Formula	Symmetry	Case	Method	Remark	Result
polar orthorhombic (Pca21) HfO2 with Ba on 3.12% of the cation sites and compensating vacancies on 1.56% of the O sites	-	(001) film at +2% biaxial strain, one quasi-random Hf31BaO63 cell, uniform polarization reversal with the polar and spacer layers swapping roles	DFT-PBEsol	not checked against measurements	ΔEsw (switching barrier) 21.1 meV per formula unit; energy difference between the reversed and initial states at fixed dopant positions 17.4 meV per formula unit; spontaneous polarization Ps (half the switched charge along c) 42.1 μC/cm²
Al substituting for Ir at the asymmetric 52.2° grain boundary (3 -4 0)/(2 -11 10) (Σ75) in CsCl-type IrAl	-	lowest arrangement found, 2.98 antisite atoms per nm²	DFT-PBEsol	not checked against measurements; a lower structure may exist	mean energy change per antisite atom on segregation from a substitutional site in bulk IrAl (negative if bound) -2.31 eV
electron-induced dipolar dissociation of gaseous Mo(OH)3 into Mo(OH)2⁺ and OH⁻	-	-	ωB97M-V//ωB97X-D3(BJ)	not checked against measurements	Eth (thermochemical, 0 K) 9.80 eV
Pca2_1 HfO2 (001) slab in vacuum (12 cation layers)	-	polar axis along c, 2 H2O adsorbed on each surface and 1 H⁺ transferred from the positive to the negative surface per 26 Å² cell	PBEsol on r2SCAN+rVV10 geometries	not checked against measurements; sensitive to the arrangement of H	vacuum level of the positively polarized surface relative to the negatively polarized surface 1.16 eV
gaseous AlMe(NiPr2)	-	name: (diisopropylamido)(methyl)aluminium	ωB97M-V without VV10//ωB97X-D3(BJ)	-	μ_tot 0.82 D
reaction Ta(CH3C(CH2)(CH3)N)(N(CH3)2)3* → Ta(N(CH3)2)3* + CH3C(CH2)(CH3)N* on Si-terminated TaSi2(10-12)	-	-	rev-vdW-DF2	this method puts whole depositions too far uphill	ΔE of reaction with adsorbates at infinite separation -1.46 eV
CH2CHI adsorbed on the Cu(111) surface	-	-	rev-vdW-DF2	this method missed its lab check	adsorption energy, with more negative values meaning stronger binding -0.58 eV; formation energy E_f with respect to gaseous CH4, HI and H2 2.29 eV
underdense amorphous InGaZnO4 of density 5.53 g/cm³	-	O atom (bonded to 2 In and 2 Ga; 3.37 Å from the defect) at an O vacancy (charge +2; the missing O was bonded to 2 In and 1 Ga; nearest metals In at 2.4 Å, In at 2.5 Å, Ga at 2.9 Å, Ga at 3.0 Å and Zn at 3.1 Å)	HSE06 on r2SCAN geometries	such values missed their lab check; a learned potential made the glass	oxygen-17 quadrupolar coupling C_Q 3.46 MHz
near-interface Ge dangling-bond defect in Al2O3/Ge(001) (three Ge neighbors) after substitution of P for the undercoordinated atom	-	0.5 Å deep in Ge, interface 2, bottom Ge(001)/Al2O3 interface	hybrid DFT (HSE06)	one site in one model; shallow levels aren't counted	equilibrium charge state for any Fermi level position in the Ge gap 0.00 e
gas-phase dissociative electron attachment e⁻ + InCl2(OMe) → InCl2 + OCH3⁻	-	-	CCSD(T)//ωB97X-D3(BJ)	not checked against measurements	Eth (thermochemical, 0 K) 1.45 eV
a-Al2O3 (7.2 F/nm²)	-	surface Al atom (bonded to F and 4 O, and to N of the adsorbate; 1.7 Å below the adsorbate-free surface's top heavy atom) beside intact adsorbed N2H4, surface coverage 0.90 nm⁻²	r2SCAN ΔSCF on r2SCAN+rVV10 geometries	its lab check passed, but had no case like this; one small patch, and a learned potential made the glass; the surface is metastable, as it has a lower form	Al 2p3/2 BE shift from the substrate signal 0.51 eV; initial-state term of ΔEB(Al 2p3/2) relative to the substrate line 0.38 eV; Al 2p3/2 final-state shift vs. the substrate line 0.13 eV
the gas-phase reaction AlH3(NEtMe2) → AlH(NEtMe2) + H2	-	-	ωB97M-V//PBE0-D3(BJ)	not checked against measurements	enthalpy of activation, ΔH‡, at T = 298 K for one step 273.2 kJ mol⁻¹; one-step activation free energy at 298 K and 1 bar 274 kJ mol⁻¹; one-step activation free energy at 500 K and 1 bar 274 kJ mol⁻¹; one-step activation free energy at 700 K and 1 bar 274 kJ mol⁻¹
Al/Y co-doped Hf0.5Zr0.5O2 (6.25/6.25 cat.%, antipolar o-phase, Pbca) with 3.12% of its O sites vacant for charge balance	-	σ = 0, single SQS configuration, Hf14Zr14Al2Y2O62	DFT (LDA)	not checked against measurements	shortest cell edge in the pseudocubic setting 4.992 Å; length of the middle pseudocubic axis 5.019 Å; longest pseudocubic axis 5.150 Å
the reaction CH3C(CH)NCHC* → CH3C(CH)N* + CHC* on Si-terminated CoSi2(111)	-	-	optB88-vdW//rev-vdW-DF2	the same calculation in rev-vdW-DF2 missed its lab check	activation energy from the adsorbed reactant 1.35 eV
Co_Sc at the Σ5 (210)[001] STGB in L1₂ Al3Sc	-	1 solute atom per 1.12 nm²	DFT (r2SCAN)	not checked against measurements; the solute relaxes over 1 Å off that site	ΔE_seg for the lowest-energy segregation site, bulk Al3Sc substitutional reference (negative = attractive) -1.09 eV
alpha-quartz silicon(IV) oxide	-	Pd substitutional on Si (Pd_Si), total magnetic moment 1 μB for q = +1 and 2 μB for q = 0	hybrid DFT (HSE06)	the spin is unsure; a lower state was found; such barriers missed their lab check, and real ones can be far lower	hole capture barrier Eb (classical, CCD, initial charge state q = 0) 0.00 eV; nonradiative hole capture barrier in the Marcus approximation, charge state 0 before capture 0.00 eV
bare TiN(100)	-	reaction MoF6 → MoF6* (between the inhibitors) at a full inhibitor layer of butanal (bound by butanal → C4H7O* + ½ H2; 5.6 per nm²), less one molecule per cell,, 1.78 nm² cell	rev-vdW-DF2//r2SCAN+rVV10	not checked against measurements	reaction energy from the separated reactants to the adsorbed products -2.63 eV
TiAl3	I4/mmm	interstitial B, most stable site, B next to 5 Al and 1 Ti	DFT (r2SCAN)	-	d_min(B-Al) 2.11 Å; d_min(B-Ti) 2.74 Å; shortest distance from B to any Al site of the undistorted host lattice 1.46 Å
a-InGaZnO (In:Ga:Zn = 5:1:3)	-	Zn atom (bonded to 4 O; 3.87 Å from the defect) at an O vacancy (charge 0; the missing O was bonded to 3 In and 1 Zn; nearest metals In at 1.7 Å, In at 1.9 Å, Zn at 2.2 Å, In at 2.7 Å and In at 3.5 Å)	DFT (r2SCAN)	not checked against measurements; a learned potential made the glass; with the core hole its sign may differ	Zn 1s binding energy shift without final-state effects, relative to the Zn average in the defect-free film 0.04 eV; change in the atom's initial-state Zn 1s binding energy on introducing the defect -0.17 eV
the aqueous equilibrium [NbCl5(H2O)] + Cl⁻ ⇌ [NbCl6]⁻ + H2O	-	-	LC-ωPBE-D3(BJ)/SMD//B3LYP-D4 with no outer waters	the same calculation in ωB97M-V/SMD missed its lab check; the method's mean absolute error on like measurements is 8.8 log units	common logarithm of the equilibrium binding constant at 25 °C 10.9
gas-phase reaction Ru(cyclo[CHCHCHCHN])(EtCp) + Si(OH)(NH2)3 → Ru(cyclo[CHCHCHCHN])(OSi(NH2)3) + EtCpH	-	second reactant: a molecular model of a silanol on nitride; surface modeled: silicon nitride; EtCpH: 1-ethylcyclopentadiene	transition-state theory with Eckart tunneling on PW6B95-D3(BJ)//ωB97X-D3(BJ)	not checked against measurements; another of the model's groups binds in the highest saddle, which may lie too low; part of the path wasn't followed, so the barrier may be higher	log10 k at 100 °C (high-pressure limit, k in cm³ molecule⁻¹ s⁻¹) -41.4; log10 k at 200 °C (high-pressure limit, k in cm³ molecule⁻¹ s⁻¹) -36.3; log10 k at 300 °C (high-pressure limit, k in cm³ molecule⁻¹ s⁻¹) -32.9; log10 k at 400 °C (high-pressure limit, k in cm³ molecule⁻¹ s⁻¹) -30.5
isolated neutral Mg–Cr atom pair	-	different orbitals for different spins, lowest state found	scalar-relativistic r2SCAN	-	expectation value of the total spin-squared operator S² at r = 0.45 Å 2.02; expectation value of the total spin-squared operator S² at r = 0.5 Å 2.03; expectation value of the total spin-squared operator S² at r = 0.6 Å 2.02; expectation value of the total spin-squared operator S² at r = 0.7 Å 2.02; expectation value of the total spin-squared operator S² at r = 0.8 Å 2.02; expectation value of the total spin-squared operator S² at r = 0.9 Å 2.02
reaction 2 AlH3(N(CH3)3)(g) + MoO2F2(g) → Mo(s) + 2 AlF(g) + 4/3 N(CH3)3(g) + 2 CO(g) + 6 H2(g) + 1/3 N2(g)	-	-	ωB97M(2) with measured sublimation enthalpies	the same calculation in ωB97M-V missed its lab check	reaction enthalpy at 298 K 3.04 eV
polar orthorhombic (Pca21) HfO2 with Zr on 25% of the cation sites, with the dopants filling adjacent cation planes in turn, normal to the polar phase's b axis	-	stress-free, Hf24Zr8O64 cell, single domain, axis 1 the long one and 3 along the polarization as counted from fluorite	hybrid DFT (HSE06)	not checked against measurements	elastic constant C11 378 GPa; elastic constant C22 420 GPa; elastic constant C33 412 GPa; elastic constant C23 133 GPa; elastic constant C13 107 GPa; elastic constant C12 144 GPa